DFT results

Calculations on the initial uptake of bis(tert-butylimido)bis(dimethylamido)molybdenum after the inhibitor aniline (100 Pa; a layer with a one-molecule gap in each cell wherever it stays) on bare W(110) versus amorphous Si3N4 with 4.3 NH2 and 4.3 NH per nm² (precursor at 10 Pa) with transition-state theory on optB88-vdW//r2SCAN+rVV10 (no better than guessing on published processes) (remark: r2SCAN+rVV10 missed its lab check on sticking probabilities; first steps on ideal surfaces, not a film's selectivity; one patch of a glass that a learned potential made; the slab has a lower form; this approach missed its lab check on selectivity; uptake on W(110) may be too high) yield a log10 of the relative uptake rate on W(110) versus Si$_{3}$N$_{4}$ at 150 °C of 2.8, a log10 of the relative uptake rate on W(110) versus Si$_{3}$N$_{4}$ at 250 °C of 4.0 and a log10 of the relative uptake rate on W(110) versus Si$_{3}$N$_{4}$ at 350 °C of 4.4.